* Pb2Se5 in P1, p-type transport: HSE06+SOC thermoelectric power at 600 K and a carrier density of 1e+18 cm⁻³ 491 μV/K, thermoelectric power at 600 K and a carrier density of 1e+19 cm⁻³ 374 μV/K, thermoelectric power at 600 K and a carrier density of 1e+20 cm⁻³ 209 μV/K, thermoelectric power at 600 K and a carrier density of 1e+21 cm⁻³ 98 μV/K
* Mg2ZnS3 in Cc, electron transport: HSE06+SOC thermoelectric power at 600 K and a carrier density of 1e+18 cm⁻³ -406 μV/K, thermoelectric power at 600 K and a carrier density of 1e+19 cm⁻³ -216 μV/K, thermoelectric power at 600 K and a carrier density of 1e+20 cm⁻³ -73 μV/K
* Nb2Ru3Sn2 in R3m, p-type transport: HSE06+SOC thermoelectric power at 600 K and a carrier density of 1e+18 cm⁻³ 632 μV/K, thermoelectric power at 600 K and a carrier density of 1e+19 cm⁻³ 465 μV/K, thermoelectric power at 600 K and a carrier density of 1e+20 cm⁻³ 272 μV/K, thermoelectric power at 600 K and a carrier density of 1e+21 cm⁻³ 98 μV/K
* ThTe3 in P21/m, p-type transport: r2SCAN+SOC (remark: The undoped crystal's own electrons and holes change the coefficient by 10 μV/K or more up to 10¹⁹ per cm³ at 600 K and up to 10²⁰ at 900 K, and the second set's often at heavier doping and lower temperature too. Those values, of which some even have their sign reversed, hang on the gap, and on giving electrons and holes the same relaxation time. r2SCAN usually makes a gap too narrow. HSE06 gives these bands a gap of 0.76 eV) thermoelectric power at 600 K and a carrier density of 1e+18 cm⁻³ -162 μV/K, thermoelectric power at 600 K and a carrier density of 1e+19 cm⁻³ 395 μV/K, thermoelectric power at 600 K and a carrier density of 1e+20 cm⁻³ 253 μV/K, thermoelectric power at 600 K and a carrier density of 1e+21 cm⁻³ 113 μV/K
* orthorhombic LaInO3, electron transport: HSE06+SOC thermoelectric power at 600 K and a carrier density of 1e+18 cm⁻³ -476 μV/K, thermoelectric power at 600 K and a carrier density of 1e+19 cm⁻³ -281 μV/K, thermoelectric power at 600 K and a carrier density of 1e+20 cm⁻³ -112 μV/K
* SrMgNiH4 in P213, electron transport: r2SCAN+SOC thermoelectric power at 600 K and a carrier density of 1e+18 cm⁻³ -775 μV/K, thermoelectric power at 600 K and a carrier density of 1e+19 cm⁻³ -577 μV/K, thermoelectric power at 600 K and a carrier density of 1e+20 cm⁻³ -379 μV/K, thermoelectric power at 600 K and a carrier density of 1e+21 cm⁻³ -182 μV/K
* LiBaPO4 in P31c, electron transport: r2SCAN+SOC thermoelectric power at 600 K and a carrier density of 1e+18 cm⁻³ -513 μV/K, thermoelectric power at 600 K and a carrier density of 1e+19 cm⁻³ -317 μV/K, thermoelectric power at 600 K and a carrier density of 1e+20 cm⁻³ -139 μV/K
* BaSrOTe in P4/nmm, p-type transport: r2SCAN+SOC thermoelectric power at 600 K and a carrier density of 1e+18 cm⁻³ 712 μV/K, thermoelectric power at 600 K and a carrier density of 1e+19 cm⁻³ 514 μV/K, thermoelectric power at 600 K and a carrier density of 1e+20 cm⁻³ 319 μV/K, thermoelectric power at 600 K and a carrier density of 1e+21 cm⁻³ 140 μV/K
* zircon-type LuVO4, p-type transport: r2SCAN+SOC (remark: The holes are so heavy that they may hop rather than move in bands, which the calculation assumes) thermoelectric power at 600 K and a carrier density of 1e+18 cm⁻³ 890 μV/K, thermoelectric power at 600 K and a carrier density of 1e+19 cm⁻³ 692 μV/K, thermoelectric power at 600 K and a carrier density of 1e+20 cm⁻³ 493 μV/K, thermoelectric power at 600 K and a carrier density of 1e+21 cm⁻³ 298 μV/K
* SrAl2Ge2O8 in P-3, p-type transport: r2SCAN+SOC (remark: The holes are so heavy that they may hop rather than move in bands, which the calculation assumes) thermoelectric power at 600 K and a carrier density of 1e+18 cm⁻³ 814 μV/K, thermoelectric power at 600 K and a carrier density of 1e+19 cm⁻³ 616 μV/K, thermoelectric power at 600 K and a carrier density of 1e+20 cm⁻³ 417 μV/K, thermoelectric power at 600 K and a carrier density of 1e+21 cm⁻³ 218 μV/K
* LaTaO4 in Pbca, holes: r2SCAN+SOC thermoelectric power at 600 K and a carrier density of 1e+18 cm⁻³ 759 μV/K, thermoelectric power at 600 K and a carrier density of 1e+19 cm⁻³ 561 μV/K, thermoelectric power at 600 K and a carrier density of 1e+20 cm⁻³ 364 μV/K, thermoelectric power at 600 K and a carrier density of 1e+21 cm⁻³ 177 μV/K
* ThCN in C2/m, electrons: r2SCAN+SOC thermoelectric power at 600 K and a carrier density of 1e+18 cm⁻³ -727 μV/K, thermoelectric power at 600 K and a carrier density of 1e+19 cm⁻³ -529 μV/K, thermoelectric power at 600 K and a carrier density of 1e+20 cm⁻³ -330 μV/K, thermoelectric power at 600 K and a carrier density of 1e+21 cm⁻³ -132 μV/K
* orpiment (As2S3) in P21/c, p-type transport: HSE06+SOC thermoelectric power at 600 K and a carrier density of 1e+18 cm⁻³ 664 μV/K, thermoelectric power at 600 K and a carrier density of 1e+19 cm⁻³ 466 μV/K, thermoelectric power at 600 K and a carrier density of 1e+20 cm⁻³ 272 μV/K, thermoelectric power at 600 K and a carrier density of 1e+21 cm⁻³ 106 μV/K
* Ga3BN4 in Cm, holes: r2SCAN+SOC thermoelectric power at 600 K and a carrier density of 1e+18 cm⁻³ 605 μV/K, thermoelectric power at 600 K and a carrier density of 1e+19 cm⁻³ 408 μV/K, thermoelectric power at 600 K and a carrier density of 1e+20 cm⁻³ 222 μV/K, thermoelectric power at 600 K and a carrier density of 1e+21 cm⁻³ 115 μV/K
* KH3PO3F in P21/c, p-type transport: r2SCAN+SOC (remark: The holes are so heavy that they may hop rather than move in bands, which the calculation assumes) thermoelectric power at 600 K and a carrier density of 1e+18 cm⁻³ 771 μV/K, thermoelectric power at 600 K and a carrier density of 1e+19 cm⁻³ 573 μV/K, thermoelectric power at 600 K and a carrier density of 1e+20 cm⁻³ 374 μV/K, thermoelectric power at 600 K and a carrier density of 1e+21 cm⁻³ 168 μV/K
* MgHg2CdSe4 in I-42m, electrons: r2SCAN+SOC (remark: The undoped crystal's own electrons and holes change the coefficient by 10 μV/K or more up to 10¹⁸ per cm³ at 900 K, and the second set's often at heavier doping and lower temperature too. Those values hang on the gap, and on giving electrons and holes the same relaxation time. r2SCAN usually makes a gap too narrow. HSE06 gives these bands a gap of 1.03 eV) thermoelectric power at 600 K and a carrier density of 1e+18 cm⁻³ -271 μV/K, thermoelectric power at 600 K and a carrier density of 1e+19 cm⁻³ -113 μV/K
* La2S3 in Pnma, holes: HSE06+SOC thermoelectric power at 600 K and a carrier density of 1e+18 cm⁻³ 679 μV/K, thermoelectric power at 600 K and a carrier density of 1e+19 cm⁻³ 481 μV/K, thermoelectric power at 600 K and a carrier density of 1e+20 cm⁻³ 291 μV/K, thermoelectric power at 600 K and a carrier density of 1e+21 cm⁻³ 123 μV/K
* Pb3TiO6 in Cmc21, p-type transport: r2SCAN+SOC (remark: The undoped crystal's own electrons and holes change the coefficient by 10 μV/K or more up to 10¹⁸ per cm³ at 900 K, and the second set's often at heavier doping and lower temperature too. Those values hang on the gap, and on giving electrons and holes the same relaxation time. r2SCAN usually makes a gap too narrow. HSE06 gives these bands a gap of 1.93 eV) thermoelectric power at 600 K and a carrier density of 1e+18 cm⁻³ 706 μV/K, thermoelectric power at 600 K and a carrier density of 1e+19 cm⁻³ 508 μV/K, thermoelectric power at 600 K and a carrier density of 1e+20 cm⁻³ 309 μV/K, thermoelectric power at 600 K and a carrier density of 1e+21 cm⁻³ 114 μV/K
* rock-salt LuN, electron transport: r2SCAN+SOC (remark: The undoped crystal's own electrons and holes change the coefficient by 10 μV/K or more up to 10¹⁸ per cm³ at 300 K, up to 10¹⁹ at 600 K and up to 10²⁰ at 900 K, and the second set's often at heavier doping and lower temperature too. Those values hang on the gap, and on giving electrons and holes the same relaxation time. r2SCAN usually makes a gap too narrow) thermoelectric power at 600 K and a carrier density of 1e+18 cm⁻³ -121 μV/K, thermoelectric power at 600 K and a carrier density of 1e+19 cm⁻³ -184 μV/K, thermoelectric power at 600 K and a carrier density of 1e+20 cm⁻³ -128 μV/K
* RbErS2 in R-3m, electron transport: r2SCAN+SOC thermoelectric power at 600 K and a carrier density of 1e+18 cm⁻³ -620 μV/K, thermoelectric power at 600 K and a carrier density of 1e+19 cm⁻³ -422 μV/K, thermoelectric power at 600 K and a carrier density of 1e+20 cm⁻³ -230 μV/K, thermoelectric power at 600 K and a carrier density of 1e+21 cm⁻³ -80 μV/K
* TlTbTe2 in R-3m, electrons: hybrid DFT (HSE06) thermoelectric power at 600 K and a carrier density of 1e+18 cm⁻³ -675 μV/K, thermoelectric power at 600 K and a carrier density of 1e+19 cm⁻³ -477 μV/K, thermoelectric power at 600 K and a carrier density of 1e+20 cm⁻³ -281 μV/K, thermoelectric power at 600 K and a carrier density of 1e+21 cm⁻³ -98 μV/K
* LuCuSn in P63mc, p-type transport: r2SCAN+SOC (remark: The undoped crystal's own electrons and holes change the coefficient by 10 μV/K or more up to 10²¹ per cm³ at 300 K, up to 10²¹ at 600 K and up to 10²¹ at 900 K, and the second set's often at heavier doping and lower temperature too. Those values, of which some even have their sign reversed, hang on the overlap, and on giving electrons and holes the same relaxation time. r2SCAN can close a real gap. HSE06 gives these bands no gap) thermoelectric power at 600 K and a carrier density of 1e+18 cm⁻³ -22 μV/K, thermoelectric power at 600 K and a carrier density of 1e+19 cm⁻³ -22 μV/K, thermoelectric power at 600 K and a carrier density of 1e+20 cm⁻³ -22 μV/K, thermoelectric power at 600 K and a carrier density of 1e+21 cm⁻³ -9 μV/K
* Mg3N2 in Ia-3, electron transport: r2SCAN+SOC thermoelectric power at 600 K and a carrier density of 1e+18 cm⁻³ -388 μV/K, thermoelectric power at 600 K and a carrier density of 1e+19 cm⁻³ -199 μV/K, thermoelectric power at 600 K and a carrier density of 1e+20 cm⁻³ -65 μV/K
* BaGeTeO6 in P312, electrons: r2SCAN+SOC thermoelectric power at 600 K and a carrier density of 1e+18 cm⁻³ -497 μV/K, thermoelectric power at 600 K and a carrier density of 1e+19 cm⁻³ -301 μV/K, thermoelectric power at 600 K and a carrier density of 1e+20 cm⁻³ -128 μV/K
* KLi6BiO6 in R-3m, electrons: HSE06+SOC thermoelectric power at 600 K and a carrier density of 1e+18 cm⁻³ -502 μV/K, thermoelectric power at 600 K and a carrier density of 1e+19 cm⁻³ -306 μV/K, thermoelectric power at 600 K and a carrier density of 1e+20 cm⁻³ -131 μV/K
* Ge(PO4)F in Pnma, holes: HSE06+SOC thermoelectric power at 600 K and a carrier density of 1e+18 cm⁻³ 795 μV/K, thermoelectric power at 600 K and a carrier density of 1e+19 cm⁻³ 596 μV/K, thermoelectric power at 600 K and a carrier density of 1e+20 cm⁻³ 398 μV/K, thermoelectric power at 600 K and a carrier density of 1e+21 cm⁻³ 199 μV/K
* InSb2S4F in C2/m, electron transport: r2SCAN+SOC thermoelectric power at 600 K and a carrier density of 1e+18 cm⁻³ -524 μV/K, thermoelectric power at 600 K and a carrier density of 1e+19 cm⁻³ -328 μV/K, thermoelectric power at 600 K and a carrier density of 1e+20 cm⁻³ -150 μV/K, thermoelectric power at 600 K and a carrier density of 1e+21 cm⁻³ -54 μV/K
* PtIn6Ge2O9 in Fm-3m, electrons: HSE06+SOC thermoelectric power at 600 K and a carrier density of 1e+18 cm⁻³ -554 μV/K, thermoelectric power at 600 K and a carrier density of 1e+19 cm⁻³ -358 μV/K, thermoelectric power at 600 K and a carrier density of 1e+20 cm⁻³ -173 μV/K, thermoelectric power at 600 K and a carrier density of 1e+21 cm⁻³ -51 μV/K
* wurtz-stannite Ag2CdGeS4, p-type transport: r2SCAN+SOC (remark: The undoped crystal's own electrons and holes change the coefficient by 10 μV/K or more up to 10¹⁸ per cm³ at 900 K, and the second set's often at heavier doping and lower temperature too. Those values hang on the gap, and on giving electrons and holes the same relaxation time. r2SCAN usually makes a gap too narrow. HSE06 gives these bands a gap of 1.75 eV) thermoelectric power at 600 K and a carrier density of 1e+18 cm⁻³ 663 μV/K, thermoelectric power at 600 K and a carrier density of 1e+19 cm⁻³ 465 μV/K, thermoelectric power at 600 K and a carrier density of 1e+20 cm⁻³ 275 μV/K, thermoelectric power at 600 K and a carrier density of 1e+21 cm⁻³ 117 μV/K
* CaCu4As2 in R-3m, p-type transport: r2SCAN+SOC (remark: The undoped crystal's own electrons and holes change the coefficient by 10 μV/K or more up to 10²¹ per cm³ at 300 K, up to 10²¹ at 600 K and up to 10²¹ at 900 K, and the second set's often at heavier doping and lower temperature too. Those values, of which some even have their sign reversed, hang on the overlap, and on giving electrons and holes the same relaxation time. r2SCAN can close a real gap. HSE06 gives these bands no gap) thermoelectric power at 600 K and a carrier density of 1e+18 cm⁻³ -18 μV/K, thermoelectric power at 600 K and a carrier density of 1e+19 cm⁻³ -18 μV/K, thermoelectric power at 600 K and a carrier density of 1e+20 cm⁻³ -19 μV/K, thermoelectric power at 600 K and a carrier density of 1e+21 cm⁻³ -20 μV/K
* CdS in P63mc, electron transport: r2SCAN+SOC thermoelectric power at 600 K and a carrier density of 1e+18 cm⁻³ -352 μV/K, thermoelectric power at 600 K and a carrier density of 1e+19 cm⁻³ -170 μV/K, thermoelectric power at 600 K and a carrier density of 1e+20 cm⁻³ -48 μV/K
* CaAgP in P-62m, electron transport: HSE06+SOC thermoelectric power at 600 K and a carrier density of 1e+18 cm⁻³ -159 μV/K, thermoelectric power at 600 K and a carrier density of 1e+19 cm⁻³ -106 μV/K